First-principles data

AuPt₄Mn₅ (P4/mmm, No. 123), without spin polarization by BLYP (remark: doubtful: it includes the strain energy of another functional's geometry) → energy relative to the FM-initialized state 970.3 meV per Mn atom